LDA run on Ge2Ga2S5 (space group P-3m1) finished: volume = 18 Å³ per atom